First-principles data

optB86b-vdW gives TiSi2-type Al₂Ru (ε_biax = -1% in the (001) plane) a strain energy per atom of 3.260 meV per atom and an average of the two in-plane principal stresses (tension taken as positive) of -3.774 GPa.

LDA gives Ba₅Ga₅Sn intermetallic (P6̄m2) (ε_biax = +3.6% in the (0001) plane) (remark: doubtful) a strain energy per atom of 13.77 meV per atom.

PET-MAD-S 1.6+D3(BJ) (machine-learned potential) predicts that AlGa₃Se₃S (P3m1) (ε_biax = -1.5% in the (0001) plane) has a strain energy per atom of 4.022 meV per atom and an average of the two in-plane principal stresses (tension taken as positive) of -2.072 GPa.

PBEsol gives InAlGa₄Sc₂O₁₂ (C2) (uniaxially strained by -2% along [100]) a strain energy per atom of 2.453 meV per atom and a uniaxial stress (tension positive) of -3.153 GPa.

SevenNet-l3i5 (machine-learned potential) predicts that mu-Co₆Ta₇ (ε_biax = +1% in the (0001) plane) has a strain energy per atom of 2.696 meV per atom and an average of the two in-plane principal stresses (tension taken as positive) of 2.962 GPa.

PET-OMAD-S (machine-learned potential) predicts that cadmium mercury telluride (CdHg₃Te₄) (I4̄2m) (ε_biax = -2% in the (100) plane) has a strain energy per atom of 2.379 meV per atom and an average of the two in-plane principal stresses (tension taken as positive) of -0.631 GPa.

r2SCAN+rVV10 predicts that B₃N₂As (R32) (ε_biax = -2.25% in the (0001) plane) has a strain energy per atom of 16.98 meV per atom and an average of the two in-plane principal stresses (tension taken as positive) of -9.524 GPa.

MACE-MPA-0 (machine-learned potential) gives fct PtCo (ε_biax = +1.5% in the (001) plane) a strain energy per atom of 5.354 meV per atom and an average of the two in-plane principal stresses (tension taken as positive) of 4.072 GPa.

PET-OMat-S (machine-learned potential) gives a nanosheet of Sn₂SeTe (biaxial in-plane strain ε = +1.2%) a strain energy per atom of 2.038 meV per atom and an average in-plane stress σ2D (+ tensile, − compressive) of 1.067 N/m.

r2SCAN+D3(BJ) gives Sb₂PTe₃ (Cm) (+1% strain along [001], no Poisson relaxation) a strain energy per atom of 0.553 meV per atom and a uniaxial stress (tension positive) of 0.567 GPa.

MACE-MPA-0 (machine-learned potential) gives hexagonal hafnium diboride (uniaxially strained by +1% along [11̄00]) a strain energy per atom of 1.550 meV per atom and a uniaxial stress (tension positive) of 4.959 GPa.

PBEsol predicts that In6GaAs6Sb (R3m) (+3.6% biaxial strain in the (0001) plane, other dimensions held) has a strain energy per atom of 26.82 meV per atom and an average of the two in-plane principal stresses (tension taken as positive) of 3.905 GPa.

r2SCAN+D3(BJ) predicts that HfSn2Se6 (R-3) (+2% biaxial strain in the (0001) plane) has a strain energy per atom of 7.825 meV per atom and an average of the two in-plane principal stresses (tension taken as positive) of 2.315 GPa.

PET-OMAD-S (machine-learned potential) gives Nb3In (Pm-3n) (-2% biaxial strain in the (001) plane) a strain energy per atom of 10.10 meV per atom and an average of the two in-plane principal stresses (tension taken as positive) of -4.691 GPa.

r2SCAN+D3(BJ) predicts that C8H10N2O6 (P1) (-2.4% uniaxial strain along [100]) has a strain energy per atom of 0.278 meV per atom and a uniaxial stress (tension positive) of -0.403 GPa.

SevenNet-l3i5 (machine-learned potential) gives Fe3Co3Pt2 (Fmmm) (-0.75% biaxial strain in the (010) plane) a strain energy per atom of 1.392 meV per atom and an average of the two in-plane principal stresses (tension taken as positive) of -2.437 GPa.

rSCAN gives magnesium zinc oxide (Mg₃ZnO₄) (Pmmm) (ε_biax = +2% in the (100) plane) a strain energy per atom of 8.598 meV per atom and an average of the two in-plane principal stresses (tension taken as positive) of 7.395 GPa.

r2SCAN+D3(BJ) gives gamma-indium monoselenide (ε_biax = +1.2% in the (101̄0) plane) a strain energy per atom of 1.292 meV per atom and an average of the two in-plane principal stresses (tension taken as positive) of 0.601 GPa.

MACE-MPA-0 (machine-learned potential) predicts that Cu₃AsS₄ (P4̄3m) (ε_biax = -0.8% in the (001) plane) has a strain energy per atom of 0.449 meV per atom and an average of the two in-plane principal stresses (tension taken as positive) of -0.482 GPa.

MACE-MPA-0 (machine-learned potential) gives rhombohedral bismuth (strained +2.25% in shear between [11̄00] and [112̄0]) a strain energy per atom of 0.777 meV per atom and a tangential stress of 0.305 GPa.

MACE-MPA-0 (machine-learned potential) gives Ti₃Co₅ intermetallic (Cmmm) (uniaxially strained by -0.5% along [001]) a strain energy per atom of 0.170 meV per atom and a uniaxial stress (tension positive) of -0.879 GPa.

PBEsol gives Hg₅MgS₂Te₄ (P3m1) (ε_biax = -1.2% in the (0001) plane) a strain energy per atom of 2.259 meV per atom and an average of the two in-plane principal stresses (tension taken as positive) of -0.920 GPa.

PBEsol gives thallium gallium fluoride (TlGaF₆) (R3̄) (ε_biax = -1.5% in the (0001) plane) a strain energy per atom of 0.710 meV per atom and an average of the two in-plane principal stresses (tension taken as positive) of -0.478 GPa.

r2SCAN+rVV10 gives InSnO3 (P-31m) (-2.4% biaxial strain in the (0001) plane) a strain energy per atom of 12.14 meV per atom and an average of the two in-plane principal stresses (tension taken as positive) of -4.618 GPa.

Stillinger-Weber (force field) gives cadmium mercury sulfide (CdHgS₂) (Pna2₁) (ε_biax = +1.5% in the (001) plane) a strain energy per atom of 4.338 meV per atom and an average of the two in-plane principal stresses (tension taken as positive) of 1.827 GPa.

PBEsol predicts that 4H-germanium (uniaxially strained by +3% along [0001]) has a strain energy per atom of 8.618 meV per atom and a uniaxial stress (tension positive) of 4.009 GPa.

EAM (force field) gives Ti7W5 (Cmmm) (-3% biaxial strain in the (001) plane) a strain energy per atom of 22.11 meV per atom and an average of the two in-plane principal stresses (tension taken as positive) of -6.880 GPa.

PBEsol predicts that Cu2CdIn2Se5 (Cm) (-1.6% biaxial strain in the (001) plane) has a strain energy per atom of 2.682 meV per atom and an average of the two in-plane principal stresses (tension taken as positive) of -1.092 GPa.

PET-OMat-S (machine-learned potential) predicts that Ge4Si3C (R3m) (+3% biaxial strain in the (11-20) plane) has a strain energy per atom of 18.09 meV per atom and an average of the two in-plane principal stresses (tension taken as positive) of 4.704 GPa.

MACE-MPA-0 (machine-learned potential) gives manganese iron germanide (MnFeGe) (Pmmn) (ε_biax = +1.6% in the (001) plane) a strain energy per atom of 5.066 meV per atom and an average of the two in-plane principal stresses (tension taken as positive) of 3.690 GPa.

PET-OMat-S (machine-learned potential) predicts that strontium silver zinc phosphide (Sr₃Ag₂Zn₂P₄) (P3̄m1) (ε_biax = +2.4% in the (101̄0) plane) has a strain energy per atom of 9.016 meV per atom and an average of the two in-plane principal stresses (tension taken as positive) of 2.510 GPa.

PBEsol predicts that barium strontium hafnium sulfide (BaSrHfS₄) (Cmmm) (+1% equibiaxial strain in (001), other strain components zero) has a strain energy per atom of 2.300 meV per atom and an average of the two in-plane principal stresses (tension taken as positive) of 1.390 GPa.